We ran LDA on PBEsol geometries on randomly placed Co vacancies in Co2Si in Pnma (6.2 per 100 lattice sites, or 9% of the Co sites, begun with parallel moments) (remark: any ferromagnetism of this host is weak, and may not be real) and found that its density of states at the Fermi level is 0.99 states/(eV atom).

We ran TASK on V_N near the a-Al2O3/a-Si3N4 interface (4.1 Å deep in the a-Si3N4 layer measured from interface 2, bonded to 2 Si) (remark: one site in one model; a metastable level in HSE06; the glass itself may hold the carrier; its rebonding leaves an atom further out short of a bond; not converged with the cell's size; the same calculation in HSE06 missed its lab check) and found that its thermodynamic charge-state transition energy (+3/+2) measured from the valence band top of amorphous Si3N4 is 0.09 eV.

We ran r²SCAN+rVV10//rev-vdW-DF2 on SiH3N(CH3)2* on Mo3Si(110) (Si-terminated) with 16.3 O per nm² pre-adsorbed (cell cross-section 1.35 nm^2) (remark: the same calculation in rev-vdW-DF2 missed its lab check on clean surfaces; the surface itself rearranges; the layer rearranges into a lower form than its reference; it may split as it lands; the search may have missed a lower arrangement of the layer; may include a further rebuilding of the surface; it binds differently on the clean surface) and found that its coverage-induced change in adsorption energy from the clean surface (positive if weaker) is 0.05 eV.

We ran r²SCAN+rVV10 with HSE06 band edges on B replacing Se (BSe) in ordered Mg0.5Zn0.5Se in P-4m2 (chemically ordered alloy) (remark: the host's gap may be too narrow) and found that its ε(0/-) − Ev is 1.47 eV and its Ec − ε(0/-) is 1.47 eV.